Ti4GaC2 [P63/mmc], (20-21) surface
functional: r2SCAN+rVV10
surface energy: 2.50 J/m2

Ag₂CdSiTe₂Se₂ [C2]
functional: r2SCAN+rVV10
volume: 28.1 Å³/atom